Calculated properties

* tetragonal perovskite TiPbO3, under uniaxial strain of +1.5% in the [001] direction: DFT (PBE) (remark: doubtful: it relaxed to a cell whose proportions differ from the given one's by over 8%) calculated band-gap energy 2.0 eV
* WMoCaSrO8 (I-4), under biaxial strain of +3% in the (001) plane: DFT (PBEsol) calculated band-gap energy 3.7 eV
* Mg2SSe (P3m1), at p = 4 GPa: BLYP calculated band-gap energy 3.2 eV
* TiSiO4 (Pmn21): PBEsol+U calculated band-gap energy 1.9 eV
* zinc-blende SiGe (F-43m), under biaxial strain of -1.5% in the (001) plane: GFN1-xTB (tight binding) calculated band-gap energy 0.2 eV [experiment: Si0.5Ge0.5 (alloy, amorphous): optical gap 1.43 eV (film, hydrogenated a-Si,Ge:H, about 50 at.% Ge, magnetron sputtered, Tauc plot)]
* ZnCuCdTe3 (Imm2): DFT (PBE) calculated band-gap energy 0.0 eV
* Mo3WS8 (P-6m2), under uniaxial strain of +0.75% in the [11-20] direction: DFT-LDA calculated band-gap energy 0.7 eV
* Tl3Br2I (P-6m2): DFT (PBEsol) calculated band-gap energy 1.6 eV
* Al2SeS, two-dimensional structure, +1% in-plane biaxial strain: HSE06@PBE calculated band-gap energy 2.8 eV
* Ti2LiO4 spinel, under biaxial strain of +3% in the (001) plane: DFT (PBEsol) calculated band-gap energy 0.0 eV
* GaInTe2 (I222): r2SCAN meta-GGA calculated band-gap energy 0.3 eV
* beta-GaSe, under biaxial strain of +0.8% in the (0001) plane: HSEsol calculated band-gap energy 1.4 eV [experiment: unstrained GaSe (hexagonal, P63/mmc): band gap 2.09 eV]
* SbBN2 (Amm2): HSE06@PBE calculated band-gap energy 1.9 eV
* GeBiSbTe4, sheet, +3% biaxial strain in its plane: DFT (PBEsol) (remark: doubtful: the gap is so narrow that the bands may be crossed or inverted) calculated band-gap energy 0.1 eV
* InPO4 (P3121): HSE06@PBE calculated band-gap energy 5.0 eV [experiment: InPO4 (orthorhombic, Cmcm): band gap 4.5 eV]
* NbRuSr2O6 (I4/m), under biaxial strain of +0.75% in the (001) plane: HSE06 hybrid DFT calculated band-gap energy 0.0 eV